First-principles data

Crystal & Space group & Case & Method & Remark & Result \\
\hline
amorphous In-Ga-Zn-O (In:Ga:Zn = 1:3:6) & - & O atom (neighbours Zn at 1.90 Å (which has 4 O), Zn at 1.97 Å (4 O), In at 2.11 Å (6 O)), quenched, defect-free, sample ID 8, 1 eV broadening applied, energy calibrant: measured ZnO peak & r²SCAN with a full core hole & not checked against measurements; a learned potential made the glass & height of the only peak in the O K-edge absorption cross-section 1.02 Mb \\
H diffusion along the coherent interface of Ir(111) with Ru(0001) & - & near-coincidence match 1:1, rotated through 0°, Ru layer strained in plane by 0.5% and 0.5% & DFT-r2SCAN & this method missed its lab check; an idealized interface; the defect probably lies lower away from the interface & activation energy Q for diffusion parallel to [$\bar{1}$01], incl. any defect formation 0.38 eV; activation energy Q for diffusion parallel to [1$\bar{2}$1], incl. any defect formation 0.38 eV; activation energy in the easiest direction minus the bulk value 0.08 eV; segregation-corrected activation energy difference, Q$_{gb}$ + E$_{seg}$ − Q$_{bulk}$ (easiest direction) -0.29 eV \\
a single Ag adatom on Cu(110) under 3% of biaxial compression & - & - & transition-state theory on RPBE with r²SCAN+rVV10's prefactor & not checked against measurements; the prefactor is assumed, and may be tenfold off & rate per path of the adatom exchange mechanism with a surface-layer atom at 25 °C 1.9e+07 s⁻¹; rate per path of the adatom exchange mechanism with a surface-layer atom at 100 °C 1.9e+08 s⁻¹; rate per path of the adatom exchange mechanism with a surface-layer atom at 250 °C 2.6e+09 s⁻¹; rate per path of the adatom exchange mechanism with a surface-layer atom at 400 °C 1.1e+10 s⁻¹ \\
monoclinic ZrO$_{2}$ & No. 14 & N-Al pair (N$_{O}$–Al$_{Zr}$), charge +3, spin 1/2, on the O site with 3 Zr at a mean 2.09 Å, about C1 symmetry, nucleus: O with 1 N at 1.35 Å and 2 Zr at 2.19 to 2.31 Å, 1.35 Å from the atom with the most spin & DD-PBE0 on HSE06 geometries & - & isotropic hyperfine interaction with the oxygen-17 nucleus -10.2 MHz; ¹⁷O dipolar hyperfine coupling T (A∥ = a$_{iso}$ + 2T) -20.8 MHz; nuclear quadrupole coupling constant of ¹⁷O -12.7 MHz; net spin within the atom's Voronoi cell 0.112 electrons \\
Mo & No. 229 & ordered alloy with Y substituting for 1 of 16 Mo atoms, neutral Mo$_{15}$Y supercell, space group Pm-3m, uniaxial tension along [100], transverse stresses relaxed & DFT-r2SCAN & - & σ$_{true}$ at 1% tensile strain 3.54 GPa; σ$_{true}$ at 2.5% tensile strain 8.44 GPa; σ$_{true}$ at 5% tensile strain 15.4 GPa; σ$_{true}$ at 7.5% tensile strain 20.8 GPa; σ$_{true}$ at 10% tensile strain 24.6 GPa; σ$_{true}$ at 12.5% tensile strain 25.5 GPa \\
As$_{2}$Se$_{3}$ (amorphous) & - & one CH4 molecule, transition-state structure in one cell's limiting constriction, whose centre lies 2.43 Å from the nearest atom of the undistorted network, shortest contact 2.44 Å from guest H to host Se & r²SCAN+rVV10 & a learned potential made the glass; a lower path may be missing & net Bader charge on the molecule -0.03 e; largest bond distance within the molecule 1.092 Å; largest shift in position of a host atom 0.99 Å; glass-network distortion energy ΔE$_{dist}$ 0.62 eV \\
interstitial H in amorphous SnO2 & - & mean over samples & HSE06 + transition-state theory with r²SCAN prefactors & a learned potential made the glass; the activation energy is too high, to judge by measurements on In-Ga-Zn oxides & lg(D / cm² s⁻¹) at 100 °C for q = +1 -18.6; lg(D / cm² s⁻¹) at 200 °C for q = +1 -15.0; lg(D / cm² s⁻¹) at 300 °C for q = +1 -12.7; lg(D / cm² s⁻¹) at 400 °C for q = +1 -11.1 \\
amorphous In-Ga-Zn-O (In:Ga:Zn = 3:2:1) & - & In atom (bonded to 4 O; 3.29 Å from the defect) at an O vacancy holding one H (charge +1; as H on metal; the missing O was bonded to 1 In, 2 Ga and 1 Zn; nearest metals Ga at 1.9 Å, In at 2.4 Å, Zn at 2.5 Å, Ga at 2.6 Å and Ga at 3.5 Å) & DFT-r2SCAN & not checked against measurements; a learned potential made the glass; without the cell's charged background, about 0.2 eV higher per unit of positive charge; with the core hole its sign may differ & initial-state indium 1s core-electron binding energy minus its mean value in the film without defects 0.44 eV; In 1s binding energy shift in the initial-state approximation, relative to the same atom without the defect 0.01 eV \\
gaseous GaMe2(iPr-amd)⁺ & - & doublet, cation of: (N,N'-diisopropylacetamidinato)dimethylgallium & ωB97X-D3(BJ) & - & Ga(center)–C(ligand) distance 1.946 Å; Ga(center)–N(ligand) distance 2.126 Å; C–Ga–C valence angle 137 degrees; angle subtended at Ga by C and N 108 degrees; N–Ga–N valence angle 61 degrees \\
gaseous PCl4 & - & name: phosphorus tetrachloride & binary-encounter-Bethe (BEB) theory on Hartree-Fock orbitals with an ωB97M-V threshold & this method missed its lab check & peak electron-impact TICS 14.8 Å² \\
MgZn$_{3}$Se$_{4}$ & No. 215 & K-on-Mg substitution, atomically ordered alloy & DFT-HSE06 & a further charge may be stable; not checked against measurements & maximum stable charge state 1 e; lowest charge state that is stable -1 e \\
pristine TiO$_{2}$-terminated (001) facet of SrTiO$_{3}$ in its tetragonal phase & - & etch step *OH + *OH → *O + H2O(g) (H2O forming from OH and a neighbouring OH; once the site has reacted with 2 HCl), lateral cell area of 1.21 nm² & transition-state theory on RPBE//r²SCAN+rVV10 & not checked against measurements; the initial surface may have a lower form; the products lie above the transition state & decimal logarithm of the rate constant for surmounting the barrier (s⁻¹) at T = 25 °C 1.7; decimal logarithm of the rate constant for surmounting the barrier (s⁻¹) at T = 250 °C 6.5; decimal logarithm of the rate constant for surmounting the barrier (s⁻¹) at T = 600 °C 9.0 \\
NbN(100) from a bare start, with 7.7 N per nm² substituted, each by 3 F & - & removal of one surface atom as NF3(g), lateral cell area of 0.78 nm² & r²SCAN+rVV10 & not checked against measurements; a rebuilt layer, which a real surface needn't reach; an upper bound; r2SCAN+rVV10's magnetism here may be an artefact; the slab may be too thin & lowest removal energy found among the sites, with any ligands supplied by the surface 14.78 eV \\
diffusion of the pair of substitutional B and a vacancy on Si sites along the (011) twin boundary in C54 TiSi2 & - & with a the shortest axis and c the longest & RPBE & not checked against measurements & ΔE$_{seg}$ (reference: same defect in bulk TiSi$_{2}$, negative = segregation favored) -0.46 eV \\
6-layer WS$_{2}$ slab with layer registry AbA BcB CaC AbA CaC AbA, anions in capitals & - & site order: bottom to top, uppercase = anion & r²SCAN+rVV10 & not checked against measurements & E$_{b}$ per interface 22.39 meV Å⁻² \\
short-circuited RuO$_{2}$(100)/Pca2_1-Hf$_{0.5}$Zr$_{0.5}$O$_{2}$(001)/RuO$_{2}$(100) heterostructure with each electrode terminated by its O plane & - & 8 cation planes thick, ordered alloy, rutile RuO2 strained to fit the film, abrupt single-domain model, polarization counted from cubic fluorite, with 1/2 H added for each outermost cation at its top interface, polarized away from the top interface & r²SCAN+rVV10 & not checked against measurements; sensitive to spin & out-of-plane electric field in the film (negative when opposite to the polarization) -6.4 MV/cm \\
MgZnO2 (Pmc21) with Al on 3.12% of the Mg sites (6.6×10²⁰ cm⁻³) & - & ordered alloy, periodic array of neutral dopants, at the undoped r2SCAN lattice, no spin-orbit coupling & LAK on r²SCAN geometries & the same calculation in HSE06 missed its lab check & Burstein–Moss shift of the undoped host at the same electron concentration in the rigid-band approximation 0.746 eV; m*$_{opt}$ (undoped host, rigid bands, same electron concentration) 0.441 m0; unscreened plasmon energy of the undoped host at matched electron density in the rigid-band approximation (RBA) 1.44 eV \\
4H-SiC & P63mc & Mo on C's site, 4H polytype, hexagonal (h) C site, charge +2, Mo relaxed off the site, like an interstitial beside a vacancy & r²SCAN + T-matrix & not checked against measurements; the defect's scattering is probably a little low; a charged defect's resonance can depend on the cell's size & lowest frequency of resonant phonon scattering, identified from phase shifts, sharp or broad 3.3 THz \\
ZrSiO$_{4}$ (amorphous) & - & reaction Si-O + NH3 → Si-NH2 + H-O of one molecule with one Si-O bond, for one 1.67 Å Si–O bond chosen for a low-energy transition state, attacked Si bonded to 4 O, leaving O bonded to 1 Si and 2 Zr at 98° and 105° to that bond & transition-state theory on r²SCAN+rVV10 & not checked against measurements; a learned potential made the glass; other bonds change too; may be several orders of magnitude too high; the search is unsure in glasses with a metal; a higher saddle may lie on the way; no tunnelling or back reaction & base-10 logarithm of the per-bond reaction rate in s⁻¹ under equilibrium with the gas phase (p = 1 bar, T = 25 °C) -4.3 \\
non-crystalline Ga-Zn oxide of metal composition Ga:Zn = 1:1 & - & Zn atom (bonded to 4 O; 2.76 Å from the defect) at an O vacancy holding one H (charge -1; as H on metal; the missing O was bonded to 2 Ga and 2 Zn; nearest metals Ga at 1.7 Å, Zn at 2.1 Å, Ga at 2.3 Å, Zn at 2.4 Å and Zn at 2.8 Å) & LAK on r²SCAN geometries & such values missed their lab check; a learned potential made the glass; it may ionize in a larger cell; metals trap two of the electrons & ⁶⁷Zn C_Q -14.3 MHz \\
SiO$_{2}$(101) (α-cristobalite, 4.9 single silanols/nm²) & - & reaction O-AlEt2* + H2O2 → O-AlEt(OOH)* + C2H6 (co-reactant's ligand exchange; following O-H* + AlEt3 → O-AlEt2* + C2H6; the grafted Al is bonded to one O and one OH of the surface), periodic cell with a 1.63 nm² cross section & HSE06-D3(BJ)//r²SCAN+rVV10 & not checked against measurements & ΔE from infinitely separated reactants to infinitely separated products -1.34 eV; reaction energy at the best site found, after byproduct desorption and relative to the separated reactants -1.75 eV; reaction energy from isolated reactants to adsorbed products (before desorption) -1.28 eV \\
wurtzite GaN & - & F-Cd pair (F$_{N}$–Cd$_{Ga}$), ground-state configuration in each charge state & DFT-HSE06 & not checked against measurements & lowest principal value of the elastic dipole tensor for q = +1, E$_{F}$ = E$_{VBM}$ (positive = expansive) 13.5 eV; second-largest principal value of the elastic dipole tensor P$_{ij}$ at q = +1 with the Fermi level at the valence band edge (positive sign for expansion) 15.8 eV; largest principal value of the elastic dipole tensor in charge state +1 with the Fermi level at the VBM (positive for lattice expansion) 17.1 eV \\
Ge(100)-(2×1), with one H on each dimer atom & - & reaction Ge-H* + Ti(OiPr)4 → Ge-OiPr* + TiH(OiPr)3 (ligand's swap with surface hydrogen), 1.28 nm² cell & HSE06-D3(BJ)//r²SCAN+rVV10 & not checked against measurements; crowded by its periodic images & activation energy from the adsorbed state 1.31 eV; E$_{TS}$ relative to separated reactants 0.33 eV; reverse activation energy from the adsorbed products 0.12 eV \\
GaAs (F-43m) at a substitutional Pb doping level of 3.4×10²⁰ cm⁻³ (Ga-site dopant fraction x = 1.56%) & - & periodically repeated neutral dopants, lattice constants fixed at the undoped r2SCAN values & DFT-r2SCAN & - & mean linear strain ε$_{lin}$ if the fixed-cell constraint were released 0.260 %; dopant-induced linear strain normalized to dopant density 7.59 Å3 \\
first transition state in the aqueous cleavage of the Mo-N bond of MoO2(OH)-NHMoO2OH (a cluster model of the oxidised surface of a nitride of Mo) by HF with H3O⁺ & - & 3 further explicit waters, etchant at 1 mol/L, its parts already together, a path on which the metal first binds the new group; at this point: Mo-F forms and H transfer & B3LYP-D4/C-PCM & - & Mo–N(leaving group) distance 2.079 Å; imaginary frequency magnitude 61 cm-1; forming Mo–F bond distance 2.816 Å; angle between the incoming and leaving groups at the reaction center 68 degrees \\
O dangling bond (backed by three Hf) with added H near the interface of amorphous HfO2 on monolayer WS2 & - & distance from interface 1 into the amorphous HfO$_{2}$: 1.9 Å & HSE06+D3(BJ) & one site in one model; a lower structure may be missing; not checked against measurements & reaction energy for passivation exchanging atoms with gas-phase H$_{2}$, Fermi level at mid-gap of monolayer WS$_{2}$, exothermic negative -1.31 eV \\
second intermediate for oxidative attack of aqueous H$_{2}$O$_{2}$ on the Ga-P bond of the GaP model cluster Ga(OH)$_{2}$(H$_{2}$O)-PH$_{2}$ & - & 6 further explicit waters, etchant at 1 mol/L, multistep oxidation; at this point: with the bond whole and a new group other than water on the metal & B3LYP-D4/C-PCM & - & Ga–P(leaving group) distance 2.693 Å \\
HfZrO4 & Pc & Ga on Hf's site next to a vacancy of O, on the O site with 2 Hf + 1 Zr neighbours at a mean 2.11 Å, net spin 0 μB at charge -1 and 1 μB at charge -2 & DFT-HSE06 & the host also self-traps holes; such values missed their lab check & luminescence band width at 0 K for capture of a hole by the defect with charge -2 0.42 eV \\
a Si vacancy near the interface of Hf0.5Zr0.5O2/SiO2 on Si(001) & - & 7.2 Å into the Si from interface 1, the upper (001) face of Si against SiO2, at a site bonded to 4 Si, Fermi level at the VBM of Si, against Si & DFT-r2SCAN & one site in one model; a nearby site is lower; a lower state of another sort isn't counted; not checked against measurements & E^f (q = +2) 4.16 eV; E^f (q = +1) 3.87 eV; E^f (q = 0) 3.96 eV \\
WOF$_{4}$ on Si-terminated tetragonal WSi$_{2}$(112) with 6.4 preadsorbed Cl atoms per nm² & - & simulation cell of 1.24 nm² in the surface plane & rev-vdW-DF2 & the surface itself rearranges; the layer has a lower arrangement that the search missed; may include a further rebuilding of the surface & r$_{max}$(W–F), adsorbate-internal bonds 1.89 Å; intra-adsorbate W–O bond length 1.69 Å \\
beta-Ga$_{2}$O$_{3}$ & - & S-on-O substitution, charge 0, at a 3-fold site of O, Cs symmetry, atom: the defect's S, with 3 Ga as neighbours & DFT-r2SCAN & - & Einstein frequency along the stiffest axis (all other atoms fixed) 451 cm-1; ν̃_E (intermediate-stiffness axis, all other atoms fixed) 343 cm-1; ν̃_E (softest axis, all other atoms fixed) 302 cm-1 \\
H_i point defect near the interface of a-HfO$_{2}$ on a-Al$_{2}$O$_{3}$ & - & on the a-HfO$_{2}$ side, 5.8 Å from interface 1, bonds: 1 O at charge +1, 3 Hf at charge -1, Fermi level at the valence band maximum of a-HfO$_{2}$, chemical potential from H$_{2}$ molecules & HISS & one site in one model; not checked against measurements & E^f (q = +1) -4.06 eV \\